Simulation summary

| Formula | Space group | Case | Functional | Calculated E_gap [eV] |
|---|---|---|---|---|
| (010)-oriented monoclinic LaTeO4F surface | C2/m, No. 12 | 7.6 Å thin film | LDA | 3.10 |